Computed values

surface-fluorinated α-Al₂O₃(0001), 15.3 F nm⁻², ligand transfer F* + SiCl4 → Cl* + SiFCl3, which hands Cl to a top Al atom (originally bonded to 3 O and 3 F), 1.37 nm² cell / RPBE//r²SCAN+rVV10 (remark: not checked against measurements; a surface atom is also pulled from its site) / energy of reaction from the isolated reactants to the adsorbed products, without desorption 1.85 eV
gaseous Ni(dmamp)2, name: bis(1-dimethylamino-2-methyl-2-propoxo)nickel / ωB97M-V//ωB97X-D3(BJ) (remark: not checked against measurements) / IP_vert 6.70 eV / AIE 6.38 eV / adiabatic electron affinity (EA_a) 0.19 eV / anion VDE 0.68 eV
Zn-doped InAs (F-43m, 2.8×10²⁰ cm⁻³, 1.56% of In sites substituted), periodic array of neutral dopants, at the undoped r2SCAN+rVV10 lattice, no spin-orbit coupling / DFT (r2SCAN) (remark: not checked against measurements) / shift of the valence band maximum on doping, referenced to the host atomic cores 0.029 eV / unfolded spectral weight of the valence band maximum 99 % / atom-projected weight of Zn at the valence band edge E_V 0.8 % / CBM energy of the doped crystal relative to the pristine CBM, after alignment at the host cores 0.028 eV / Bloch character retained by the conduction band edge 100 % / projection of the CBM state onto Zn 0.6 %
tungsten in Im-3m, in shear on (110) along [1-11], other stresses relaxed / DFT (r2SCAN) / E_strain at shear strain γ = 1.4% 1.7 meV per atom / E_strain at shear strain γ = 3.5% 10.4 meV per atom / E_strain at shear strain γ = 7% 40.1 meV per atom / E_strain at shear strain γ = 10.5% 86.7 meV per atom / E_strain at shear strain γ = 14% 145.7 meV per atom / E_strain at shear strain γ = 17.5% 210.9 meV per atom
Zn-Ta codoped zincblende AlN with 25% and 12.5% of the cations replaced, respectively, stress-free, one quasi-random Al30Zn12Ta6N48 cell / DFT (LDA) (remark: not checked against measurements) / total energy difference with respect to the wurtzite phase 59.2 meV per formula unit
gaseous Co(tmeda), name: (tetramethylethylenediamine)cobalt / B2GP-PLYP-D3(BJ)//ωB97X-D3(BJ) (remark: not checked against measurements; a ground state's spin is unsure; an electronic state is unsure) / AIE 3.83 eV / EA_ad (anion is a loosely bound fragment complex) 0.48 eV
SiHF₃ adsorbed on the Si-terminated (112) surface of tetragonal WSi₂ / rev-vdW-DF2 (remark: this method missed its lab check) / adsorbate binding energy (negative = attractive) -0.23 eV / energy of formation from HF(g), SiH₄(g) and H₂(g) -4.14 eV
Ge(001)-(2×1) with no spectator adsorbates around the reaction site, reaction SiH2* → SiH* + H* (decomposition of an adsorbed fragment; the group's H moves to a surface Ge atom that is bonded to its site) bridging neighbouring atoms of two dimers in one row (Ge and Ge), 2.56 nm² cell / transition-state theory on rev-vdW-DF2//r²SCAN+rVV10 (remark: r2SCAN+rVV10 missed its lab check on barriers) / log10(k/s⁻¹) at 300 °C 4.4 / log10(k/s⁻¹) at 400 °C 5.7 / log10(k/s⁻¹) at 500 °C 6.7
B-Ta2O5 in C2/c, Mg on Ta's site, with the pure elements as reservoirs / rev-vdW-DF2 with HSE06 band edges (remark: not checked against measurements) / formation energy for E_F in the middle of the band gap 4.45 eV / most stable charge state with the Fermi level at midgap -3 e
Au adatom on Mo(110), unreacted with the surface / r²SCAN+rVV10 (remark: this method missed its lab check) / atomic binding energy to the surface, referenced to the atom in vacuum (positive if bound) 4.14 eV
silicon, aluminum-indium pair (AlSi–InSi), charge -1, spin 1/2, about C3v symmetry, nucleus: Al with 3 Si at 2.39 to 2.40 Å and 1 In at 2.71 Å, part of the defect and with the most spin / hybrid DFT (HSE06) (remark: the isotropic part lacks core polarization) / isotropic hyperfine parameter a for ²⁷Al 40.5 MHz / axial hyperfine coupling constant b of ²⁷Al with A∥ = a + 2b 31.8 MHz
gaseous RhHF2, name: difluorohydridorhodium / r²SCAN-D4//ωB97X-D3(BJ) (remark: the singlet is spin-contaminated, so the true gap is probably about twice this) / E(singlet) − E(triplet) 0.32 eV
homogeneous gas reaction in which WOCl₄ and SiH₂I₂ swap ligands to yield WOCl₃I and SiH₂ClI / transition-state theory with Eckart tunneling on ωB97M-V//ωB97X-D3(BJ) (remark: not checked against measurements) / common logarithm of the limiting high-pressure reaction probability per collision at 100 °C -16.8 / common logarithm of the limiting high-pressure reaction probability per collision at 200 °C -14.5 / common logarithm of the limiting high-pressure reaction probability per collision at 300 °C -13.0 / common logarithm of the limiting high-pressure reaction probability per collision at 400 °C -11.9
a Si dangling bond (backed by two O and one Si) near the interface of SiO2 on Si(001) (model 2), 0.9 Å into the amorphous SiO2 from interface 1, total charge 0, reaction: Si• + H2 → Si-H + H / LC-ωPBE + transition-state theory with a kT/h prefactor (remark: one path at one site in one model; an end point may not be fully relaxed; the same calculation in HSE06 missed its lab check) / log10 of the ZPE-corrected forward rate constant in s⁻¹ at 125 °C 3.7 / log10 of the ZPE-corrected forward rate constant in s⁻¹ at 400 °C 7.7
bixbyite indium oxide in Ia-3, selenium atom occupying an oxygen lattice site (SeO) / hybrid DFT (HSE06) / d_min(Se–In), q = 0 2.41 angstrom / distance of the Se atom from the lattice site, charge 0 0.29 angstrom
gaseous FeCp(SiH3)(CO), name: carbonyl(cyclopentadienyl)(silyl)iron / ωB97X-D3(BJ) / energy of zero-point vibrations 3.231 eV
gaseous RuF2, name: ruthenium difluoride / PBE0-D3(BJ)//ωB97X-D3(BJ) (remark: not checked against measurements) / IP_vert 10.53 eV / AIE 10.31 eV / electron affinity at the fixed neutral geometry 1.76 eV / adiabatic electron affinity (EA_a) 1.82 eV / anion VDE 1.95 eV
cobalt disilicide in Fm-3m, fluorite-type structure, in compression along [100], other stresses relaxed / DFT (r2SCAN) (remark: past the first instability in r2SCAN) / length of the most stretched Si–Si bond at 26% compressive strain 2.954 angstrom / length of the most stretched Si–Si bond at 28% compressive strain 2.995 angstrom / length of the most stretched Si–Si bond at 30% compressive strain 3.038 angstrom
amorphous In-Ga-Zn oxide (In:Ga:Zn = 4:1:1), In atom (neighbours O at 2.05, 2.06, 2.06 and 2.32 Å; H at 2.35 Å; nearest metal Ga at 3.15 Å; 2.35 Å from the defect) at an O vacancy holding one H (charge 0; as H on metal; the missing O was bonded to 3 In and 1 Ga; nearest metals In at 2.1 Å, In at 2.4 Å, Ga at 2.6 Å, In at 3.0 Å and In at 3.0 Å) / LAK on r²SCAN geometries (remark: a learned potential made the glass; this form is never the stable one in HSE06) / s-projected atomic spin population (PAW sphere) 0.008 electrons / p-electron spin moment of the atom within its PAW sphere 0.028 electrons / d component of the site-projected spin magnetisation (PAW sphere) 0.014 electrons
wurtzite-structure AlN containing 25 at.% calcium and 25 at.% hafnium relative to total cations, stress-free, one quasi-random Al24Ca12Hf12N48 cell, lowest unconstrained path found for polarization reversal in 48 formula units / r²SCAN+rVV10 / transition-state volume per cation 25.97 Å^3 / saddle-point c/a ratio 1.469 / theoretical E_gap (at the transition state) 1.82 eV
HfO₂ in the tetragonal P42/nmc structure with Y replacing 6.25% of the cations, charge-balanced by vacancies on 1.56% of the O sites, stress-free, one quasi-random Hf30Y2O63 cell / hybrid DFT (HSE06) (remark: not checked against measurements; the tetragonal cell is distorted, and is tetragonal only on average) / smallest pseudocubic lattice constant 5.080 angstrom / intermediate pseudocubic lattice constant 5.101 angstrom / largest pseudocubic lattice parameter 5.179 angstrom
titanium monosilicide in Pnma, vacancy on the silicon sublattice (VSi) / DFT (r2SCAN) (remark: not checked against measurements; uses lower magnetic states in which it wasn't relaxed) / activation volume of migration along the b axis 0.0 Å^3 / Vineyard attempt frequency along b 8.0 THz / unstable-mode frequency (magnitude) at the saddle point for diffusion along the b axis 4.6 THz
Ga₂O₃ with an amorphous structure, Ga atom (bonded to 5 O; 2.84 Å from the defect) at interstitial H (charge -1; as H on metal; nearest metals Ga at 1.6 Å, Ga at 2.0 Å, Ga at 2.7 Å, Ga at 2.8 Å and Ga at 3.2 Å) / LAK on r²SCAN geometries (remark: such values missed their lab check; a learned potential made the glass; usually not the lowest form at this charge) / ⁷¹Ga quadrupolar coupling constant C_Q 17.5 MHz
free-standing monolayer 2H-WSe2 / rev-vdW-DF2 / theoretical bandgap energy (E_g) 1.60 eV
Pca21-phase ZrO₂ doped with 3.12% La and 3.12% Ga (cation-site basis) and containing 1.56% compensating O vacancies (O-site basis), stress-free, one quasi-random Zr30LaGaO63 cell, uniform polarization reversal through the tetragonal structure / r²SCAN+rVV10 / transition-state volume per cation 34.28 Å^3 / theoretical E_gap (at the transition state) 3.97 eV
initially bare NiSi(010), in the setting Pnma, whose b is the shortest axis, after adsorbing 10.6 I per nm², reaction I(g) → I(surface), 1.13 nm² cell / rev-vdW-DF2//r²SCAN+rVV10 (remark: not checked against measurements; a rebuilt layer, which a real surface needn't reach; the starting surface has a lower form) / mean ΔE_rxn from zero up to this coverage -2.13 eV
Cl substituting for Sc at the coincidence interface of Al₃Sc(111) with Ti-terminated TiN(111), one solute atom per 0.87 nm², matched at 1:4 surface cells, rotated by 0°, TiN strained by -3.4% and -3.4% / DFT (r2SCAN) (remark: not checked against measurements; an idealized interface, with no sites tried inside the TiN; the conductor would break within itself first) / E_seg^FS, substitutional solute from bulk Al₃Sc to the Al₃Sc fracture surface (negative = bound) -3.28 eV
CHCC/Co(0001) / rev-vdW-DF2 (remark: this method missed its lab check) / E_form using CH₄ gas and H₂ gas as references 4.25 eV
gaseous tetramethoxohafnium (Hf(OMe)4), O atom (bonded to C and Hf; one of 4 alike), isolated molecule / r²SCAN ΔSCF on r²SCAN+rVV10 geometries (remark: its lab check passed, but lacked some of these elements) / O 1s core-electron binding energy (CEBE) relative to vacuum after calibration to a single measured line 536.89 eV / ΔBE(O 1s) vs. gas-phase H₂O (reference O bonded to 2 H) -3.01 eV / initial-state term of ΔE_B(O 1s) relative to O attached to 2 H in H₂O gas -0.75 eV / screening contribution to the O 1s binding energy shift with respect to O bound to 2 H atoms in gaseous H₂O -2.26 eV
gas-phase oxidative addition Pt(CH3)2(cod) + CH4 → PtH(CH3)3(cod), cod: 1,5-cyclooctadiene / r²SCAN-D4//ωB97X-D3(BJ) (remark: the same calculation in ωB97M-V missed its lab check on activation energies) / enthalpy barrier at 298 K with respect to the free reactants on the singlet potential energy surface 196.5 kJ mol⁻¹
gas-phase ion-pair formation e⁻ + SiEt(OMe)2 → Si(OMe)2⁺ + C2H5⁻ + e⁻ / PBE0-D3(BJ)//ωB97X-D3(BJ) (remark: not checked against measurements) / thermodynamic threshold (T = 0 K) 10.43 eV
the gas-phase dissociative electron attachment e⁻ + AlHBr2 → AlHBr⁻ + Br / ωB97M-V//ωB97X-D3(BJ) (remark: not checked against measurements) / thermodynamic threshold (T = 0 K) 2.54 eV